Formula  Symmetry  Theory  Remark  Enthalpy of mixing ΔH_mix from the P-4m2 end members In2B2PSb3 and In2B2PAs3 [meV per atom]
In4B4P2Sb5As  Fmm2  HSE06  doubtful: it includes the strain energy of another functional's geometry  0.374